Computed values

Q: What does r²SCAN molecular dynamics give for the recoil ejection of NH3 from the surface of rearranged form of amorphous Si3N4 with NH2 and NH, then modified (added HF: 5.2 per nm²) (kick along the outward normal to the group NH3 as a whole, which has no covalent bonds to the surface and whose N lies 2.21 Å below the highest atom, 1.16 nm² cell at 0 K, one trajectory after a recoil of 0.5899 eV) (remark: may be off, as the trajectory didn't conserve energy well; a learned potential made the glass)?
A: The pull-back force on NH3 at 20.8 fs is 0.17 eV/Å, the pull-back force on NH3 at 41.8 fs is 0.21 eV/Å, the pull-back force on NH3 at 65.8 fs is 0.12 eV/Å, the pull-back force on NH3 at 91.3 fs is 0.08 eV/Å, the pull-back force on NH3 at 119.8 fs is 0.03 eV/Å and the pull-back force on NH3 at 149.8 fs is 0.05 eV/Å.